Simulation summary

formula, space group, theory, shear modulus [GPa], Young's modulus [GPa]
BiInNaSb3, Pnma, r²SCAN, 11, 28
N2Sc2Zr, P-3m1, r²SCAN+D4, 72, 186